With DFT-r2SCAN, we obtain for an In atom (with a share of the trapped electrons; neighbours O at 2.08, 2.17 and 2.26 Å; nearest metal Ga at 2.64 Å; 1.57 Å from the defect) at an O vacancy holding one H (charge -1; as H on metal; the missing O was bonded to 1 In, 1 Ga and 1 Zn; nearest metals In at 1.6 Å, Ga at 1.7 Å, Zn at 2.5 Å, Zn at 2.7 Å and Ga at 3.7 Å) in non-crystalline InGaZnO₄ (remark: not checked against measurements; a learned potential made the glass; metals trap two of the electrons, and in HSE06 such forms are almost never as stable as charge +1; without the cell's charged background, about 0.2 eV higher per unit of positive charge; with the core hole its sign may differ) an initial-state chemical shift of the In 1s binding energy from its mean in the defect-free film of 0.43 eV and an initial-state In 1s core-level shift (CLS) from the same atom's binding energy in the pristine structure of 0.04 eV.